Simulation summary

Task: estimate the MACE-MPA-0 (machine-learned potential) result for MnNi4 [I4/m].
Answer: formation energy per atom -0.06 eV per atom